DFT results

amorphous mixed oxide of indium, gallium and zinc in the atomic proportions 3:1:1, O atom (bonded to 1 In, 1 Ga and 1 Zn; 3.30 Å from the defect) at an O vacancy (charge 0; the missing O was bonded to 2 In and 2 Zn; nearest metals In at 1.7 Å, Zn at 2.1 Å, In at 2.2 Å, Zn at 2.6 Å and Ga at 3.2 Å)
functional: HSE06 on r²SCAN geometries
remark: such values missed their lab check; a learned potential made the glass
¹⁷O QCC (C_Q): 4.79 MHz

gaseous PH(tBu)⁺, singlet, rearranged, cation of: (tert-butyl)hydridophosphorus
functional: ωB97X-D3(BJ)
energy of zero-point vibrations: 3.530 eV

am-InGaZnO4, O atom (bonded to 2 In and 1 Ga at 1.83 to 2.18 Å), melt-quench model no. 8, without defects
functional: HSE06 on r²SCAN geometries
remark: such values missed their lab check; a learned potential made the glass
¹⁷O QCC (C_Q): 5.93 MHz

elemental silicon-I, substitutional carbon atom neighboring an interstitial copper atom (C_Si–Cu_i), total magnetization (μB): 0 for q = +1, 1 for q = 0
functional: DFT-r2SCAN
remark: one charge is never the lowest (negative U); the pair isn't bound at some charges; such energies were too low in their lab check
Eem for electron capture at q = +1 (vertical, if radiative): 0.12 eV
vertical photoionization energy for electron emission from charge state 0: 0.17 eV
Eem for hole capture at q = 0 (vertical, if radiative): 0.60 eV
vertical excitation energy from the VBM to the defect level, initial charge state +1: 0.65 eV

amorphous ZrO2 on amorphous Al2O3, Al atom (bonded to 5 O at 1.83 to 1.95 Å; 1.6 Å from the defect's centre; 0.1 Å into the amorphous ZrO2 from the interface) at an O vacancy (charge +2; 1.7 Å into the amorphous ZrO2 from the interface) in a stack
functional: PBEsol ΔSCF on HSE06 geometries
remark: atoms' shifts narrowly missed their lab check; one small model of the interface; includes a wider rearrangement of the stack; the frozen core made Al's shifts 12% off in test molecules
ΔBE (Al 2p, same atom, with defect minus without): 0.21 eV
initial-state contribution to the Al 2p core-level shift relative to the same atom without the defect: 0.20 eV
final-state term of ΔEB(Al 2p) relative to the same atom in the defect-free model: 0.01 eV

low-density amorphous SiO2, one HF molecule, diffusion bottleneck of a single cell, in an Si11O11 ring, centered 2.4 Å from the closest atom of the guest-free glass, closest contact d(H–O) = 1.67 Å
functional: PBE0-D3(BJ) on r²SCAN+rVV10 geometries
remark: not checked against measurements; the glass is a bond-switching model; one of the path's saddles is unconfirmed, so the barrier may be too low
permeation barrier (highest point on the lowest-barrier path through the glass, relative to the free gas): -0.04 eV
diffusion activation energy ED (maximum along the most favourable pathway through the glass, measured from the most stable site): 0.37 eV

am-Ga2O3, random O atom, no defects introduced
functional: r²SCAN with half a core hole
remark: such values missed their lab check; a learned potential made the glass
O K-edge XAS centroid (528–548 eV, 1 eV broadening, calibrated to the measured ZnO peak, averaged over 32 sites): 539.45 eV
O K-edge XANES centroid energy (min. of 32 sites, range 528–548 eV, broadening 1 eV, calibrated to the expt. ZnO peak): 538.86 eV
centre of gravity of the oxygen K-edge X-ray absorption from 528 to 548 eV, with 1 eV broadening and the energy scale set by the measured ZnO peak, largest of 32 site values: 539.87 eV
1σ of the O K-edge XANES centroid (N = 32 sites): 0.21 eV
center of gravity of the O K-edge absorption from 528 to 548 eV (mean of the 28 sites coordinated to 3 Ga, 1 eV broadening, energy scale calibrated to the measured ZnO peak): 539.46 eV
center of gravity of the O K-edge absorption from 528 to 548 eV (mean of the 4 sites coordinated to 4 Ga, 1 eV broadening, energy scale calibrated to the measured ZnO peak): 539.38 eV

CH2N5⁻ in aqueous solution, singlet; ligand, in any protonation state: 5-aminotetrazolate
functional: B3LYP-D4/C-PCM with 12 explicit outer waters
⟨nHB⟩ donated to outer-shell waters: 1.3
⟨nHB⟩ accepted from outer-shell waters: 5.7

the reaction cyclo[C(CH)CHCHCHCH]* + O* → cyclo[C(C)CHCHCHCH]* + OH* on Ru(0001)
functional: optB88-vdW//rev-vdW-DF2
remark: not checked against measurements
surface reaction energy ΔE, each adsorbate in its own cell: 0.48 eV

(0001) face of beta-Si3N4 bearing 6.0 NH2 and 6.0 NH species per square nanometre, surface N atom (bonded to H and 2 Si; donating an H bond to N; 1.5 Å below the surface's top heavy atom; one of 9 alike)
functional: r²SCAN+rVV10
d(N–H): 1.02 angstrom
d(N–Si): 1.71 angstrom
d(H···N) of the donated H-bond: 2.24 angstrom

gaseous CdH2, name: cadmium dihydride
functional: binary-encounter-Bethe (BEB) theory on Hartree-Fock orbitals with an ωB97M-V threshold
remark: not checked against measurements
total electron ionization cross section at 100 eV: 4.98 Å²
total electron ionization cross section at 200 eV: 4.12 Å²
total electron ionization cross section at 500 eV: 2.57 Å²
total electron ionization cross section at 1000 eV: 1.61 Å²

polar orthorhombic (Pca21) ZrO2 with Ce on 6.25% of the cation sites, (111) film at +3% biaxial strain, one quasi-random Zr30Ce2O64 cell
functional: HSE06 on r²SCAN+rVV10 geometries
remark: not checked against measurements
computed E_gap (counting any defect levels): 3.89 eV

gas-phase dissociative electron attachment e⁻ + Cu(NH2)(acac) → Cu(acac)⁻ + NH2, acac: acetylacetonato
functional: PBE0-D3(BJ)//ωB97X-D3(BJ)
remark: not checked against measurements; the double hybrid and the other functionals disagree
thermochemical onset at 0 K: 2.07 eV

3C-carborundum in F-43m, substitutional nickel impurity at the silicon site (Ni_Si)
functional: DD-RSH-CAM
remark: less sure for a partly filled d or f shell; this method missed its lab check
charge-state transition level (+1/0) referenced to the VBM: 0.52 eV
charge-state transition level (+1/0) under the CBM: 1.93 eV
charge-state transition level (0/−1) referenced to the VBM: 0.88 eV
charge-state transition level (0/−1) under the CBM: 1.56 eV
charge-state transition level (−1/−2) referenced to the VBM: 2.08 eV
charge-state transition level (−1/−2) under the CBM: 0.36 eV

the reaction CHNCC* → CCNC* + H* on Al/Co-terminated CoAl(110)
functional: harmonic transition-state theory on optB88-vdW//rev-vdW-DF2
remark: the same calculation in rev-vdW-DF2 missed its lab check on barriers; the program warned about an electronic state
log10 kf(200 °C) in s⁻¹: 8.3
log10 kf(300 °C) in s⁻¹: 9.3
log10 kf(400 °C) in s⁻¹: 10.0
log₁₀(k_−1/s⁻¹), reverse step, per site with θ = 1 for each reacting adsorbate, T = 300 °C: 6.2

ytterbium-doped ZrO2 in the polar Pca2_1 phase, Yb on 12.5% of cation sites with compensating V_O on 3.12% of O sites, fully relaxed, single Zr28Yb4O62 SQS
functional: DFT (LDA)
remark: not checked against measurements
cell length a: 5.193 angstrom
b-axis lattice constant: 5.056 angstrom
c: 5.074 angstrom

monoclinic HfO2 in P21/c, C on O's site next to a vacancy of O, charge -1, spin 1/2, on the O site with 4 Hf at a mean 2.20 Å and the O site with 3 Hf at a mean 2.08 Å, about C1 symmetry, nucleus: Hf with 5 O at 2.06 to 2.30 Å and 1 C at 2.09 Å, 3.43 Å from the atom with the most spin
functional: PBEsol on HSE06 geometries
remark: hardly checked against measurements for such a metal; the orbital term is left out, and may be large; the isotropic part lacks core polarization
isotropic hyperfine coupling constant of ¹⁷⁷Hf: 27.1 MHz
b(¹⁷⁷Hf) in A∥ = a + 2b: 5.84 MHz

third transition state in the aqueous cleavage of the In-As bond of In(OH)2(H2O)-AsH2 (a cluster model of InAs) by acetic acid, 3 further explicit waters, etchant at 1 mol/L, a path on which the metal first binds the new group; at this point: In-O breaks
functional: B3LYP-D4/C-PCM
interatomic distance r(In-As) for the bond to the departing group: 2.739 angstrom
imaginary frequency magnitude: 58 cm⁻¹

dissociative electron attachment to gas-phase MgH2 yielding MgH⁻ + H
functional: CCSD(T)//ωB97X-D3(BJ)
remark: not checked against measurements
thermochemical onset at 0 K: 2.12 eV

monoclinic zirconium oxide, substitutional carbon impurity at the oxygen site neighboring a substitutional germanium impurity at the zirconium site (C_O–Ge_Zr), charge -2, on the O site with 4 Zr at 2.15 to 2.27 Å, atom: Zr with 6 O at 2.07 to 2.29 Å and 1 C at 2.26 Å, 2.3 Å from the defect
functional: r²SCAN ΔSCF
remark: such values missed their lab check, which had only other elements
ΔEB(Zr 3d) relative to the perfect crystal: -1.30 eV
initial-state contribution to the Zr 3d core-level shift relative to the perfect crystal: -1.00 eV
final-state contribution to the Zr 3d core-level shift relative to the perfect crystal: -0.30 eV

gaseous Si(NMe2)3(OEt), name: tris(dimethylamino)(ethoxy)silane
functional: ωB97M-V//ωB97X-D3(BJ)
energy change of the cation on relaxation from the neutral geometry: -0.60 eV

Al2O3 (amorphous, 7.2 surface OH per nm²), Si atom (bonded to 2 H and 2 N) of intact adsorbed SiH2(NMe2)2, coverage 0.90 × 10¹⁴ cm⁻²
functional: HSE06 ΔSCF on r²SCAN+rVV10 geometries
remark: its lab check passed, but had no case like this; one small patch, and a learned potential made the glass; the surface is metastable, as it has a lower form
Si 2p3/2 core ionization energy (relative to the vacuum level of the surface with no adsorbate, calibrated using one experimental peak): 106.85 eV

uncoated Cu2O(111) substrate, ordered monolayer of the carboxylic acid C13H10O2 (R-COOH → RCOO* + H*, R = biphenyl-4-yl, H* on a surface anion)
functional: optB88-vdW on rev-vdW-DF2 geometries
remark: this kind of calculation missed its lab check; a non-stoichiometric surface may be more stable; at one density or more, not every molecule is bonded to the surface; at one density or more, protons moved, so the layer isn't quite the equation's product; at one density or more, includes a rearrangement of the surface
most favorable packing density by energy per molecule (3.23 or 4.84): 3.23 molecules/nm²

wurtzite AlN in P63mc, C on N's site next to a vacancy of N, charge -1, spin 1/2, about Cs symmetry, nucleus: N with 4 Al at 1.87 to 1.90 Å, 1.9 Å from the atom with the most spin, mean of 2 alike
functional: DFT-HSE06
isotropic ¹⁴N hfcc: 15.2 MHz
¹⁴N dipolar HFCC A_dip (A∥ = A_iso + 2A_dip): 1.52 MHz
e²Qq/h (¹⁴N): -0.13 MHz
η_EFG: 0.69
Voronoi spin population of the atom: 0.034 electrons
s-orbital spin population in the atom's PAW sphere: 0.005 electrons

Si-Si bond cleavage in Si(SiH3)2(OH)-SiH3 (a cluster model of silicon) by OH⁻ in aqueous solution, 1 further explicit water, etchant at 1 mol/L, associative path
functional: ωB97M-V/SMD//B3LYP-D4
remark: this method missed its lab check; with so few waters the separated reactants lie too high, so the etchant seems too reactive
Gibbs free energy barrier at 25 °C (largest rise from the reactants or any preceding minimum): 55.9 kJ/mol
common logarithm of the transition-state theory (TST) rate per bond per second in 1 molar etchant at 25 °C: 3.0
log10 of the dilute-limit bimolecular TST rate constant per bond in M⁻¹ s⁻¹ at 25 °C: 9.4

copper in Fm-3m, H bound to a monovacancy, equilibrium vacancies, 1 bar H2, compound formation excluded
functional: r²SCAN+rVV10 on rescaled r²SCAN geometries
remark: not checked against measurements
base-10 logarithm of the solid solubility of hydrogen at 100 °C in atoms per matrix atom: -20.7
base-10 logarithm of the solid solubility of hydrogen at 400 °C in atoms per matrix atom: -12.6
base-10 logarithm of the solid solubility of hydrogen at 800 °C in atoms per matrix atom: -8.8

reaction SiCH3* → CH3* + Si* on Si-terminated C54-TiSi2(111)
functional: RPBE//rev-vdW-DF2
remark: not checked against measurements; the surface itself rearranges
surface reaction energy ΔE, each adsorbate in its own cell: 0.35 eV

c-boron monoarsenide, substitutional antimony impurity at the boron site (Sb_B), net charge +2 per defect, number density 1 x 10^20/cm^3, scattering by free charge carriers excluded
functional: r²SCAN + T-matrix and Boltzmann transport
remark: this method missed its lab check on dopants that give free carriers
decrease in the lattice contribution to the thermal conductivity at 300 K: 90 %
thermal resistivity increment ΔW (300 K): 6.3 m K/kW

(001)-oriented polar orthorhombic Hf0.5Zr0.5O2 (space group Pca2_1) between short-circuited (110)-oriented tungsten electrodes, 8-cation-plane ordered alloy film, ε_biaxial = +1%, W (bcc) strained to match, abrupt contacts, single-domain state, P vs. cubic fluorite
functional: r²SCAN+rVV10
remark: this method missed its lab check; includes any change in the interface's bonding
ΔφBn on switching P from pointing toward the electrode to pointing away from it: -0.31 eV
Φn(P away from electrode) − Φn(P toward electrode), scaled to a thick film: -0.27 eV
effective screening length of the electrodes: -0.024 angstrom

bare Mo(110) surface, surface Mo atom (bonded to H and 10 Mo, and to C and Pt of the adsorbate; 0.1 Å above the adsorbate-free surface's top heavy atom) beside intact adsorbed Pt(MeCp)Me3, coverage 0.89 × 10¹⁴ cm⁻²
functional: r²SCAN ΔSCF on r²SCAN+rVV10 geometries
remark: its lab check passed, but had no case like this; partly dissociated, with a bond stretched by over 18%
Mo 3d5/2 binding energy (referenced to the Fermi level, calibrated to one measured line): 227.93 eV
Mo 3d5/2 relative binding energy (substrate line set to zero): 0.03 eV
Mo 3d5/2 core-level shift excluding final-state screening, relative to the same line of the substrate: 0.16 eV
Mo 3d5/2 final-state shift vs. the substrate line: -0.13 eV

gaseous Mo(OEt), name: ethoxomolybdenum
functional: ωB97M-V//ωB97X-D3(BJ)
remark: not checked against measurements
VIE: 7.17 eV
adiabatic ionisation energy: 7.01 eV
electron affinity (vertical): 0.69 eV
adiabatic electron affinity: 0.76 eV
anion VDE: 0.77 eV

complex of MoH(O)2F with SiH3SiH2F formed when MoO2F2 and Si2H6 exchange ligands in the gas phase, spin singlet
functional: ωB97X-D3(BJ)
Si–F distance (bond formed in the reaction): 1.65 angstrom
Mayer bond order (MBO) of the Si–F bond created during the reaction: 0.87